First-principles data

## orthorhombic Ag1 Sr1 in Pnma
r²SCAN+rVV10 results
modulus of rigidity: 15 GPa
Young modulus: 40 GPa